Calculated properties

Formula  Space group  Theory  Result
C4 Hf3 Nb1  No. 166  r2SCAN  formation energy -0.99 eV per atom
Ir1 Sn3 Y5  No. 62  r2SCAN  density 6.85 g/cm³; energy above competing phases -22 meV/atom; cohesive energy 5.07 eV/atom; states at Fermi level 0.32 per eV per atom